Compound; Symmetry; Case; Method; Remark; Result
In₂Au₄BiSb; Amm2; +1.6% [010] uniaxial strain, lateral dimensions fixed; DFT-PBEsol; -; "near-Fermi-level density of states (DOS, window half-width ≈ 0.4 eV) 0.388 states/eV per atom; uniaxial normal stress (compression negative) 1.566 GPa"
L12 Pt3Ag; Pm-3m; +2.25% uniaxial strain along [111], other dimensions held; DFT-r2SCAN; doubtful; strain energy Es 7.627 meV atom⁻¹
Ti5Cu6Al; Immm; +1.6% biaxial strain in the (010) plane, other dimensions held; DFT-r2SCAN; -; theoretical energy gap 0.00 eV
Zr2YSe4; P2/m; -; MGGAC; -; near-Fermi-level density of states (DOS, window half-width ≈ 0.2 eV) 0.534 states/eV per atom